Simulation summary

TaNiGa [Cmcm] (temperature: 1600) was studied in PET-OMat, where its average linear CTE (300–1600 K, MD with a universal MLIP) equals 13.5 ppm/K and its max-to-min spread Δα of the unit-cell axial expansivities between 300 and 1600 K in MD simulations using a universal potential equals 7.9 ppm/K.